When a N-site vacancy in β-Si3N4 in P63/m (on the N site with 3 Si neighbours at a mean 1.74 Å, net spin 0 μB at charge -1 and 1 μB at charge -2, in a metastable form at charge -2) is calculated with DFT-HSE06, the transition level above valence band (-1/-2) is 5.05 eV and the transition level below conduction band (-1/-2) is 0.71 eV.
We ran DFT-r2SCAN on B interstitial at the Σ5 (310)[001] symmetric tilt grain boundary in CsCl-type RhAl (most stable site, one solute atom per 0.84 nm²) and found that its shortest B-Rh distance from the solute is 2.20 Å, its shortest B-Al distance from the solute is 2.30 Å, its Bader charge of the B solute is -0.49 e, its Hirshfeld magnetic moment of the B solute is 0.00 μB and its Voronoi volume of the B solute is 9.7 Å³.
We ran r2SCAN on r2SCAN+rVV10 geometries on a surface Ru atom (bonded to 9 Ru, and to C of the adsorbate; 0.1 Å above the adsorbate-free surface's top heavy atom; one of 2 alike) beside the adsorbed product of the step W(CO)5* → W(CO)4* + CO* (earlier: W(CO)6 dissociates at its bond to CO) on clean (0001) surface of ruthenium (coverage 0.99 per nm²) (remark: the product may have lower forms) and found that its Bader charge of Ru (ground state) is 0.08 e and its Bader charge of Ru (with the core hole, counting its charge) is -0.22 e.
We ran rev-vdW-DF2 on O adatoms on the Si-terminated (011) surface of MnP-type RhSi (axes b < a < c) (1.58 nm² cell) (remark: the surface itself rearranges; lies above a mixture of thinner and denser layers in rev-vdW-DF2) and found that its work function (5.1 per nm²) is 6.28 eV, its mean Bader charge per adsorbate (5.1 per nm²) is -1.35 e, its work function (7.6 per nm²) is 6.44 eV and its mean Bader charge per adsorbate (7.6 per nm²) is -1.47 e.
We ran DFT-r2SCAN on an In atom (bonded to 4 O; to 6 O without the defect; 3.09 Å from the defect) at an O vacancy holding two H (charge 0; as two H on metals; the missing O was bonded to 4 In; nearest metals In at 1.8 Å, In at 2.4 Å, In at 2.5 Å, In at 3.1 Å and In at 3.7 Å) in am-In2O3 (remark: such values missed their lab check, which had only other elements; a learned potential made the glass) and found that its quadrupole coupling C_Q of ¹¹⁵In is 224 MHz and its field-gradient asymmetry η is 0.62.
When aqueous [Ta(C2O4)(OH)3(H2O)] (octahedral, singlet, ligand bound by 2 carboxyl O; ligand, in any protonation state: oxalate) is calculated with ωB97M-V/SMD//B3LYP-D4 with 12 explicit outer waters, the total intrinsic atomic orbital charge on the outer waters is 0.17 e.
When Mg in place of one Si atom 3.1 Å below the Si-terminated PtSi(011) surface (axes b < a < c) is calculated with r2SCAN+rVV10 on rescaled rev-vdW-DF2 geometries (remark: the same calculation in rev-vdW-DF2 missed its lab check on pure metals), the substitution energy (Mg taken from solid Mg, Si returned to solid Si) is -0.65 eV and the segregation energy (from the like site 5.1 Å deep, negative if this site is favored) is -0.11 eV.
When [Pd(C2H7NO)(H2O)2]²⁺ in aqueous solution (square planar, singlet, ligand bound by 1 alcohol OH and 1 amine N, protonated at coordinated alcohol O; ligand, in any protonation state: ethanolamine) is calculated with B3LYP-D4/C-PCM with 12 explicit outer waters, the mean bond length from Pd to the ligand's amine N is 2.012 Å, the mean bond length from Pd to the ligand's alcohol OH is 2.050 Å, the mean bond length from Pd to water is 2.071 Å, the number of hydrogen bonds donated to the outer waters is 7 and the number of hydrogen bonds accepted from the outer waters is 2.
We ran HSE06//r2SCAN+rVV10 on initially clean rutile SnO2(110) with 7.0 O atoms per nm² each replaced by 2 Cl atoms (1.29 nm² cell) (remark: a rebuilt layer, which a real surface needn't reach; sensitive to the slab's thickness) and found that its highest occupied level of the slab's upper half (relative to vacuum) is -7.78 eV and its lowest unoccupied level of the slab's upper half (relative to vacuum) is -5.96 eV.
When the Σ33 [11-2](714) symmetrical tilt grain boundary in face-centered cubic iridium is calculated with DFT-PBEsol (remark: not checked against measurements), the work of separation is 4.87 J/m².
When fluorine incorporated in place of oxygen in a low-density amorphous InGaZnO4 network (mass density 4.75 g/cm³) (at an O site originally bonded to Ga at 1.81 Å, In at 2.05 Å, In at 2.21 Å) is calculated with DD-PBE0 (remark: a learned potential made the glass; not checked against measurements; one site in one model; may include the glass's own relaxation), the transition level below conduction band (+1/-1) is 0.29 eV.
We ran ωB97M-V//ωB97X-D3(BJ) on the gas-phase dissociation ReO3(OMe)⁻ → ReO2(OMe)⁻ + O (remark: not checked against measurements) and found that its dissociation energy at 0 K is 5.46 eV.
We ran DFT-r2SCAN on a Zn atom (bonded to 5 O; 3.02 Å from the defect) at an O vacancy holding one H (charge -1; as H on metal; the missing O was bonded to 1 In, 2 Ga and 1 Zn; nearest metals Ga at 1.7 Å, Ga at 1.7 Å, Zn at 1.9 Å, In at 2.6 Å and Ga at 3.2 Å) in amorphous oxide with a metal composition of In:Ga:Zn = 1:3:6 (remark: not checked against measurements; a learned potential made the glass; metals trap two of the electrons, and in HSE06 such forms are almost never as stable as charge +1; without the cell's charged background, about 0.2 eV higher per unit of positive charge; with the core hole its sign may differ) and found that its initial-state Zn 1s binding-energy shift (relative to its element's mean in the defect-free film) is -0.48 eV and its initial-state Zn 1s binding-energy shift (relative to the same atom without the defect) is -0.05 eV.
We ran DFT-r2SCAN on a Zn atom (bonded to 4 O; 3.33 Å from the defect) at interstitial H (charge -1; as H on metal; nearest metals Zn at 1.7 Å, Zn at 1.8 Å, Zn at 2.6 Å, Zn at 3.3 Å and Zn at 3.3 Å) in amorphous Ga-Zn oxide (Ga:Zn = 1:5) (remark: not checked against measurements; a learned potential made the glass; usually not the lowest form at this charge; without the cell's charged background, about 0.2 eV higher per unit of positive charge; with the core hole its sign may differ) and found that its initial-state Zn 1s binding-energy shift (relative to its element's mean in the defect-free film) is 0.07 eV and its initial-state Zn 1s binding-energy shift (relative to the same atom without the defect) is 0.01 eV.
We ran a collision-limit estimate on CCSD(T)//PBE0-D3(BJ) on the gas-phase reaction Si(allyl)Me3 → SiMe3 + allyl (remark: not checked against measurements; the program warned about an electronic state) and found that its log10 of an upper bound on the high-pressure rate constant in s⁻¹ (200 °C) is -16.8, its log10 of an upper bound on the high-pressure rate constant in s⁻¹ (300 °C) is -10.6 and its log10 of an upper bound on the high-pressure rate constant in s⁻¹ (400 °C) is -6.2.
When orthorhombic Pd2Mg in Pnma (r2SCAN structure, axes b < a < c) is calculated with HSE06 + Boltzmann transport with a constant mean free path (remark: not checked against measurements), the transverse orbital magnetoresistance Δρ/ρ (averaged over three axes, with field times mean free path at 100 T nm) is 2.9 %, the transverse orbital magnetoresistance Δρ/ρ (averaged over three axes, with field times mean free path at 1000 T nm) is 55 %, the longitudinal orbital magnetoresistance Δρ/ρ (averaged over three axes, with field times mean free path at 100 T nm) is 1.2 % and the longitudinal orbital magnetoresistance Δρ/ρ (averaged over three axes, with field times mean free path at 1000 T nm) is 16 %.
We ran DFT-PBEsol on a 4-atom Ir cluster on bare RuO2(110) (lowest flat-lying form) (remark: the slab's magnetism may be an artefact) and found that its shortest Ir-Ir distance within the cluster is 2.36 Å, its shortest distance to a surface O atom is 1.92 Å, its net Bader charge on the cluster is 1.28 e, its net Hirshfeld spin moment on the cluster is 0.4 μB and its adhesion energy against the free cluster frozen in this shape (positive if bound) is 9.21 eV.
When an MFM capacitor of tetragonal (P4mm) BaTiO3 (001) with its Rh-terminated RhAl(001) top and bottom electrodes shorted (16 cation planes thick, ending in TiO2 below and BaO above, CsCl-type RhAl strained to fit the film, abrupt single-domain model, polarized toward the top interface, reached by spontaneous reversal from the opposite polarity) is calculated with r2SCAN+rVV10 (remark: the same calculation in HSE06 missed its lab check; the electrode is strained by up to 5.7%), the electron barrier (interface that the polarization points away from) is 0.31 eV, the electron barrier (interface that the polarization points toward) is 0.47 eV, the hole barrier (interface that the polarization points away from) is 1.92 eV and the hole barrier (interface that the polarization points toward) is 1.76 eV.
When interstitial Ta in monoclinic HfO2 in P21/c (charge +2, spin 1/2, about C1 symmetry, nucleus: Hf with 7 O at 2.05 to 2.25 Å, 3.83 Å from the atom with the most spin) is calculated with r2SCAN on HSE06 geometries (remark: hardly checked against measurements for such a metal; the isotropic part lacks core polarization), the isotropic ¹⁷⁷Hf hyperfine coupling a is 7.48 MHz and the axial ¹⁷⁷Hf hyperfine coupling b (A∥ = a + 2b) is 0.41 MHz.
When dissolved Co in orthorhombic Mo2C in Pbcn (rich limits set by the pure elements or spontaneous vacancies, ignoring other compounds) is calculated with RPBE on r2SCAN geometries (remark: not checked against measurements; this route is in doubt), the equilibrium activation energy of diffusion as an interstitial, from its most stable site (Mo-rich) is 3.32 eV and the equilibrium activation energy of diffusion as an interstitial, from its most stable site (C-rich) is 3.59 eV.
We ran RPBE on r2SCAN geometries on Ti on Mo's site in amorphous MoN (mean over sites) (remark: not checked against measurements; a learned potential made the glass; only 2 sites gave a value; sites were chosen for an easy hop of the host's atom) and found that its binding energy to a neighbouring Mo vacancy (positive if they attract) is 0.12 eV and its activation energy of the vacancy hop relative to Mo's own (barrier difference less binding) is -0.53 eV.
We ran DFT-PBEsol on O diffusion along the Σ5 (001) twist grain boundary in fcc Rh (remark: the same calculation in r2SCAN missed its lab check) and found that its migration barrier of the interstitial O (along [310]) is 1.24 eV and its migration barrier of the interstitial O (along [-130]) is 1.24 eV.
When a defect pair of Ga incorporated on the Si sublattice and a H interstitial defect in alpha-quartz SiO2 (charge 0) is calculated with DFT-r2SCAN, the Bader charge of O (one atom 1.0 Å from the defect's centre) is -1.45 e, the Bader charge of O (one atom 1.9 Å from the defect's centre) is -1.48 e, the Bader charge of O (one atom 2.5 Å from the defect's centre) is -1.48 e, the Bader charge of Si (one atom 2.6 Å from the defect's centre) is 3.25 e, the Bader charge of O (one atom 2.6 Å from the defect's centre) is -1.48 e and the Bader charge of O (one atom 3.1 Å from the defect's centre) is -1.63 e.
We ran ωB97X-D3(BJ) on the gas-phase oxidative addition WCp2 + CH3OH → WH(CH3O)Cp2 and found that its reaction entropy at 298 K and 1 bar is -196.9 J/(mol K) and its zero-point contribution to the reaction enthalpy is 6.1 kJ/mol.
We ran TASK on tungsten on the indium site with added hydrogen near the interface of a-Al2O3 on a-In3GaZn2O8 (2.5 Å into the amorphous In3GaZn2O8 from interface 1) (remark: one site in one model; one charge is only metastable; the glass itself may hold the carrier; includes a wider rearrangement of the stack; the same calculation in HSE06 missed its lab check) and found that its transition level above valence band of amorphous In3GaZn2O8 (+2/+1) is 2.33 eV.
When the gas-phase dissociative ionization e⁻ + SiF3(OEt) → SiF3⁺ + OEt + 2 e⁻ is calculated with PBE0-D3(BJ)//ωB97X-D3(BJ) (remark: not checked against measurements; a structure keeps a stray imaginary mode), the thermochemical threshold energy at 0 K is 14.32 eV.
We ran PBEsol with a finer k-mesh on r2SCAN+rVV10 geometries on a shorted capacitor of tetragonal (P4mm) PbZr0.5Ti0.5O3 (001) between Al(001) electrodes (17 cation planes thick, ending in (Zr,Ti)O2, ordered alloy, fcc Al strained to fit the film, abrupt single-domain model) (remark: the same calculation in HSE06 missed its lab check; carriers spilled into the film in r2SCAN+rVV10, so barriers and fields reflect a pinned band edge, not the interface) and found that its electron barrier (interface that the polarization points away from) is -0.13 eV, its electron barrier (interface that the polarization points toward) is 0.49 eV, its hole barrier (interface that the polarization points away from) is 2.52 eV and its hole barrier (interface that the polarization points toward) is 1.90 eV.
We ran transition-state theory on rev-vdW-DF2//r2SCAN+rVV10 on tetrakis(dimethylamido)molybdenum adsorbed on a full inhibitor layer of bis(dimethylamino)dimethylsilane (bound by SiMe2(NMe2)2 + H* → SiC4H12N* + C2H7N; 1.8 per nm²), less one molecule per cell, on a-Al2O3 slab with 7.2 surface OH per nm² (1.11 nm² cell) (remark: not checked against measurements; its electronic state is in doubt; one patch of a glass that a learned potential made; the slab has a lower form; with estimated vibrations) and found that its log10 of the rate constant of molecular desorption in s⁻¹ (150 °C) is 11.1.
When a single gas-phase pair of neutral Sc and Hg atoms (lowest electronic state found, relative to the separate atoms) is calculated with scalar-relativistic PBE0 (remark: not checked against measurements), the interaction energy (1.3 Å apart) is 50.06 eV, the interaction energy (1.4 Å apart) is 34.36 eV, the interaction energy (1.5 Å apart) is 23.97 eV, the interaction energy (1.6 Å apart) is 16.69 eV, the interaction energy (1.8 Å apart) is 8.112 eV and the interaction energy (2 Å apart) is 3.876 eV.
We ran r2SCAN-D4/SMD//B3LYP-D4 with no outer waters on the aqueous conversion of [InF(OH)(H2O)4]⁺ (octahedral, singlet) to [InF(OH)(H2O)5]⁺ (pentagonal bipyramidal, singlet) (balanced by liquid water) (remark: not checked against measurements) and found that its standard Gibbs energy change at 25 °C is 10.0 kJ/mol.
When tetragonal Ni2YGe2 in I4/mmm (r2SCAN structure) is calculated with r2SCAN + SOC, the ballistic conductance per area (across the (001) plane) is 0.708 ×10¹⁵ S/m², the ballistic conductance per area (across the (100) plane) is 0.619 ×10¹⁵ S/m², the ballistic conductance per area (across the (110) plane) is 0.602 ×10¹⁵ S/m², the ballistic conductance per area (across the (101) plane) is 0.662 ×10¹⁵ S/m² and the ballistic conductance per area (across the (111) plane) is 0.629 ×10¹⁵ S/m².
When tetragonal Ta3B2 in P4/mbm (r2SCAN structure) is calculated with LAK + Boltzmann transport with a constant mean free path (remark: the same calculation in r2SCAN missed its lab check), the ordinary weak-field Hall coefficient at 295 K (negative if electron-like) (field along a) is 2.76 ×10⁻¹⁰ m³/C, the ordinary weak-field Hall coefficient at 295 K (negative if electron-like) (field along c) is 3.36 ×10⁻¹⁰ m³/C and the ordinary weak-field Hall coefficient at 295 K (negative if electron-like) (averaged over directions) is 2.96 ×10⁻¹⁰ m³/C.